DFT results

crystal	case	theory	remark	energy referenced to the polar Pca21 structure [meV per formula unit]
Sc/W co-doped orthorhombic Pbcn HfO2 with 6.25% Sc and 3.12% W on the cation sites	zero stress, one Hf29Sc2WO64 special quasirandom structure (SQS)	r2SCAN+rVV10	not checked against measurements	53.4
tetragonal (P42/nmc) HfO2 with N on 3.12% and H on 3.12% of the anion sites	variable-cell relaxation to zero stress, Hf32O60N2H2 supercell	HSE06 on r2SCAN+rVV10 geometries	the same calculation in r2SCAN+rVV10 missed its lab check	69.1
antipolar orthorhombic (Pbca) HfO2 with La on 12.5% of the cation sites and compensating vacancies on 3.12% of the O sites, with the dopants clustered on neighbouring sites	variable-cell relaxation to zero stress, Hf28La4O62 supercell	r²SCAN	not checked against measurements; the polar phase is strongly distorted	-12.9
magnesium and tantalum co-doped Hf0.5Zr0.5O2, antipolar orthorhombic phase (Pbca), at 6.25% and 12.5% of cation sites, respectively	zero stress, one Hf13Zr13Ta4Mg2O64 special quasirandom structure (SQS)	PBEsol	not checked against measurements	-9.4
yttrium and molybdenum co-doped HfO2, antipolar orthorhombic phase (Pbca), at 12.5% and 6.25% of cation sites, respectively	zero stress, one Hf26Y4Mo2O64 special quasirandom structure (SQS)	PBEsol	not checked against measurements	-5.5
antipolar orthorhombic Hf0.5Zr0.5O2 (space group Pbca) in which yttrium substitutes for 12.5% of the cations and fluorine for 6.25% of the anions	zero stress, one Hf14Zr14Y4O60F4 special quasirandom structure (SQS)	HSE06 on r2SCAN+rVV10 geometries	not checked against measurements	-5.9
germanium-doped o-Hf0.75Zr0.25O2 (Pbcn), dopant content 6.25% of cation sites	zero stress, one Hf23Zr7Ge2O64 special quasirandom structure (SQS)	HSE06 on r2SCAN+rVV10 geometries	not checked against measurements	-18.5
P42/nmc-phase ZrO2 whose cation sites are 3.12% Sc and whose anion sites are 1.56% H	zero stress, one Zr31ScO63H special quasirandom structure (SQS)	HSE06 on r2SCAN+rVV10 geometries	the same calculation in r2SCAN+rVV10 missed its lab check	32.1